First-principles data

DFT-HSE06 predicts that Al4AsP2Sb (P3m1) (remark: doubtful) has an electron effective mass of 0.35 m_e.

r2SCAN+SOC predicts that Cl6GeK2Zn (R3) has an electron effective mass of 0.85 m_e.